First-principles data

According to SevenNet-0 (machine-learned potential), YCo₂P₂ (P4/nmm, no. 129) has an elastic tensor component C44 of 26.01 GPa, a Poisson's ratio (Voigt–Reuss–Hill average) of 0.382, a speed of sound (longitudinal, polycrystalline) of 5.822 km/s, a vt (polycrystal) of 2.540 km/s and a Debye temperature from elastic constants of 354.7 K.
According to PET-OMat-S (machine-learned potential), ZrPd₄Al₃ (R-3m, no. 166) has an elastic tensor component C44 of 41.64 GPa, a Poisson's ratio (Voigt–Reuss–Hill average) of 0.367, a speed of sound (longitudinal, polycrystalline) of 4.946 km/s, a vt (polycrystal) of 2.267 km/s and a Debye temperature from elastic constants of 303.1 K.
According to PET-OMat-S (machine-learned potential), MgSc3Au2 (P4/mmm) has an elastic tensor component C44 of 43.85 GPa, a Poisson's ratio (Voigt–Reuss–Hill average) of 0.330, a speed of sound (longitudinal, polycrystalline) of 3.745 km/s, a vt (polycrystal) of 1.886 km/s and a Debye temperature from elastic constants of 229.4 K.
At the r2SCAN level, Cs₃Ag₃As₂ (R-3m, no. 166) shows an elastic tensor component C44 of 9.02 GPa, a Poisson's ratio (Voigt–Reuss–Hill average) of 0.337, a speed of sound (longitudinal, polycrystalline) of 2.417 km/s, a vt (polycrystal) of 1.200 km/s and a Debye temperature from elastic constants of 124.4 K.